First-principles data

formula; symmetry; system; theory; remark; electron effective mass [m_e]
GeHf₄N₈Sn; No. 6; -; r2SCAN; doubtful; 0.43
GeHf₂O₈Si; No. 44; -; PBEsol; -; 0.41
Al₄As₃P; No. 215; -; PBE; -; 0.31
SnBiSbTe4; R3m; sheet, 1 layer; rev-vdW-DF2; -; 0.10
O₆Pb₂SnZr; No. 99; -; RPBE; -; 0.43
Ge₂SeSnTe₂; No. 156; -; rSCAN; -; 0.20
Al₄As₄GaP; No. 82; -; PBE; doubtful; 0.33
AlAsGa₂InP₃; No. 6; -; PBE; -; 0.11
Ag₄Li₄O₃S; No. 44; -; PBE; -; 0.51
MoSSe₅Te₂W₃; No. 6; -; PBE+D3(BJ); -; 0.61
LiNaNbO₆Ta; No. 146; -; r2SCAN; -; 1.25
Nb₂O₁₀TaV; No. 1; -; PBEsol+U; -; 1.22
Al₂N₅Sc₂Y; No. 71; -; PBEsol; -; 0.31
alpha-SeSn; -; atomically thin sheet, 2 layers; rev-vdW-DF2; -; 0.14
YInSc4AlN7; Imm2; -; revPBE; -; 0.31
O₃PdSe; No. 11; atomically thin sheet, 1 layer; GLLB-SC; -; 3.06